Computed values

crystal	space group	system	theory	remark	result
tetragonal Cu₃Sn	I4/mmm	-	r²SCAN	-	density of states within about 0.4 eV of the Fermi level 0.253 states/eV per atom
tetragonal La₂FeAlO₆	I4/m	Cd-for-Fe substitution, 1 in 4	r²SCAN	not the ground state	net spin moment of the cell 14 μB; largest spin moment on one atom 4.006 μB